Calculated properties

With r²SCAN+rVV10, we obtain for K3OCl (Pnma, orthorhombic) a density of 2.14 g/cm3, an energy above the convex hull of competing phases of 24 meV atom⁻¹ and a cohesive energy of 3.01 eV atom⁻¹.
With PBE, we obtain for Cs7Li2Si2O8 (P-1) a density of 2.82 g/cm3, a cohesive energy of 4.17 eV atom⁻¹ and a density of states at the Fermi level of 0.11 per eV per atom.